LAK with a full core hole on r2SCAN geometries run on amorphous In-Ga-Zn oxide (In:Ga:Zn = 1:1:2), O atom (neighbours Zn at 1.98 Å (which has 4 O), Zn at 2.07 Å (4 O), In at 2.14 Å (6 O), In at 2.24 Å (5 O)), defect-free, quenched sample 6, 1 eV broadening, energy scale calibrated to ZnO's measured peak (remark: not checked against measurements; a learned potential made the glass) finished: cross section at the 1st of 4 maxima in the O K-edge NEXAFS spectrum = 0.88 Mb, X-ray absorption cross-section σ at the 2nd of 4 O K-edge peaks = 0.92 Mb, σ_peak (O K-edge XAS, peak 3 of 4) = 0.31 Mb, O K-edge XAS peak cross-section (peak 4 of 4) = 0.40 Mb
LAK on r2SCAN geometries run on amorphous In-Ga-Zn-O (In:Ga:Zn = 2:3:1), Zn atom (bonded to 5 O; 3.49 Å from the defect) at interstitial H (charge -1; as a hydroxyl; nearest metals Ga at 2.6 Å, Ga at 2.6 Å, Ga at 2.8 Å, Ga at 3.4 Å and Zn at 3.4 Å) (remark: such values missed their lab check; a learned potential made the glass; it may ionize in a larger cell; metals trap two of the electrons, and in HSE06 such forms are almost never as stable as charge +1) finished: C_Q (e²qQ/h) of ⁶⁷Zn = 24.3 MHz
r2SCAN+rVV10//rev-vdW-DF2 run on solid Lu(hmds)(C10H9)2 (C10H9 has SMILES Cc1cc2cccc[c-]2c1), molecular crystal, P21/c symmetry, primitive-cell Z = 4, hypothetical structure with the Gd analogue as template (remark: the same calculation in rev-vdW-DF2 missed its lab check on differences between like compounds) finished: static sublimation energy without vibrational contributions = 152.1 kJ mol⁻¹, enthalpy of sublimation at 298 K, estimated as the static sublimation energy minus 2RT = 147.2 kJ mol⁻¹
ωB97M-V/C-PCM//B3LYP-D4 run on aqueous Ga–P oxidation reaction between H₂O₂ and the Ga(OH)₂(H₂O)–PH₂ molecular cluster model of GaP, stepwise oxidation mechanism, 2 additional explicit waters, etchant concentration 1 mol/L (remark: this method missed its lab check; probably too high, as this functional overestimates saddles with a long O-O bond; the metal has fewer neighbors than in many solids, so may react far more easily than its film; the metal may hold too few waters; ωB97M-V's barriers on metals are below measured ones) finished: Gibbs energy of activation at 25 °C taken as the largest increase from the reactants or any preceding minimum = 88.0 kJ mol⁻¹, log10(k_Eyring/s⁻¹) per bond at 25 °C with 1 mol/L etchant = -2.6